First-principles data

AsBa2GeN (space group P2_1/m) was studied in r²SCAN+rVV10, where its B/G ratio equals 1.99, its longitudinal sound velocity equals 3.73 km s⁻¹, its S-wave velocity VS equals 2.05 km s⁻¹, its Debye velocity equals 2.28 km s⁻¹, its Debye characteristic temperature equals 228 K and its minimum lattice thermal conductivity equals 0.49 W/mK.
Mg2MnO6Pu (space group R3) was studied in r²SCAN+U, where its effective mass of electrons equals 1.80 m0.
C17H15N5O2 (space group P1) was studied in r2SCAN meta-GGA, where its Eg (r2SCAN, no SOC) equals 1.89 eV.
Within r2SCAN meta-GGA, LiMg2N4Tc (space group Pmn2_1) is found to have a NN Tc–N separation of 1.79 Å, a NN Mg–N separation of 2.05 Å and a NN Li–N separation of 2.07 Å.